MoZrS4 (P-3m1, #164), point defect Br_{S} (site 4 of 4), on 1 of 32 sublattice sites by rVV10 -> substitution energy 0.7 eV
ordered Cs0.5Na0.5CdSb (P-3m1, #164), (11-20)-oriented surface, d_slab = 12.1 Å by PBEsol -> ionization energy 3.7 eV
Ni2Ag2In5Bi (P3m1), (11-20) surface, 6.8 Å film by PBEsol -> theoretical band gap 0.0 eV
ordered In0.125Ga0.875Te0.375Se0.625 (P3m1, #156), point defect Cd_{Ga} (site 3 of 7), on 1 of 21 sublattice sites by rVV10 -> theoretical gap between filled and empty levels 0.000 eV
Sn2NiCu3Ag2 (Pmm2, #25) by r2SCAN -> density of states within about 0.4 eV of the Fermi level 0.348 states/eV per atom
Ni2SnSe3 (P-3m1, #164) by r2SCAN -> density of states within about 0.4 eV of the Fermi level 0.539 states/eV per atom, shear modulus (Hill average) 27.60 GPa, Young's modulus (Hill average) 72.23 GPa, elastic constant C11 116.6 GPa, elastic constant C12 50.94 GPa, elastic constant C13 44.17 GPa
Ti6Pb2O (P-3m1) by r2SCAN -> formation energy -0.8 eV/atom
CdI2-type CaI2, 2D sheet, 4L by HSE12 -> electron affinity 2.3 eV
Ir2Ti2Mg, (101) slab, ≈11-Å-thick layer, indices in the ordered crystal's lattice basis by PBEsol -> density of states within about 0.2 eV of the Fermi level 0.759 states/eV per atom
Cd4CsP3 (P4/mmm, #123), point defect Ge_{P} (4-fold site), on 1 of 12 sublattice sites by HSE12s (remark: doubtful) -> net spin moment of the cell 1 μB
Ni3Ba (R-3m, #166), (11-20)-oriented surface, d_slab = 12.2 Å by r2SCAN -> surface energy 1.2 J/m2
HfBa4O6 (R-3c, #167), point defect La_{Ba} (6-fold site), on 1 of 16 sublattice sites by DD-RSH-CAM (remark: doubtful: the cells may be in different spin or electronic states, so their differences needn't come from the stated change) -> theoretical widest gap near the Fermi level 4.809 eV